DFT results

Crystal; Symmetry; Case; Method; Remark; Result
C₄H₈N₂O₂Se; #2; uniaxial strain ∥ [010]: +3%, transverse dimensions constant; r2SCAN+rVV10; doubtful; m_h* (harmonic average over directions) 3.942 m_e
tungsten titanium sulfide (WTi₂S₆); #162; -; SCAN; -; average volume per atom 18.4 Å³/atom
CCoFeSi₂Y₂; #8; -; PET-OMat-S (machine-learned potential); without LO-TO splitting; highest optical phonon frequency at Γ 870 cm-1
ordered Ge₀.₂Si₀.₈C; #8; -; PET-OMat-S (machine-learned potential); -; "polycrystalline shear modulus in the Voigt-Reuss-Hill approximation 173.0 GPa; isotropic Young's modulus in the Voigt–Reuss–Hill (VRH) scheme 401.8 GPa; Voigt-Reuss-Hill Poisson ratio ν_VRH 0.161; hardness (Vickers, empirical estimate) 26.12 GPa; aggregate compressional wave velocity V_P 10.66 km/s; speed of sound (shear waves, polycrystal) 6.776 km/s"